cubic K₂SeBr₆ (potassium hexabromoselenate) in Fm3̄m, -1% equibiaxial strain in (001) / DFT-PBEsol (remark: doubtful) / directionally averaged hole effective mass (harmonic mean): 0.920 mₑ
CrMoN2 in P-3m1 / TPSS / cell volume per atom: 9.1 Å³ per atom